First-principles data

Calculations on the (11-20) PtNiAl3 surface (space group P3m1) (6.2 Å film) with GGA-PBEsol yield an electron work function of 4.50 eV.